Simulation summary

3R-MoSSe [R3m]; GW (G0W0@PBEsol); calculated smallest direct gap: 2.067 eV
2H-AgGaO2 [P63/mmc], -3.6% biaxial strain in the (0001) plane; HSE06@PBE; calculated smallest direct gap: 3.138 eV [experimental value: unstrained AgGaO2 (β, Pna21): band gap = 2.1 eV]